Simulation summary

Calculations on La2NiRu (Amm2) with r2SCAN meta-GGA yield a mean Bader basin volume (La) of 23.6 Å³, a mean Bader basin volume (Ni) of 20.3 Å³ and a mean Bader basin volume (Ru) of 24.8 Å³.